Calculations on the Nb_{Hf}-F_{O} associate in m-hafnium dioxide (charge 0, spin 1, on the O site with 3 Hf at a mean 2.08 Å, about C1 symmetry, nucleus: Nb with 6 O at 2.09 to 2.27 Å and 1 F at 2.22 Å, part of the defect and with the most spin) with PBEsol on HSE06 geometries (remark: not checked against measurements) yield a quadrupole coupling eQVzz/h of ⁹³Nb of -45.8 MHz.
Calculations on the Nb_{Zr}-Cl_{O} associate in monoclinic zirconium oxide (P2₁/c, monoclinic) (charge 0, spin 1, on the O site with 3 Zr at a mean 2.09 Å, about C1 symmetry, nucleus: Nb with 6 O at 2.11 to 2.24 Å and 1 Cl at 2.36 Å, part of the defect and with the most spin) with r2SCAN on HSE06 geometries (remark: not checked against measurements) yield a quadrupole coupling eQVzz/h of ⁹³Nb of 40.5 MHz.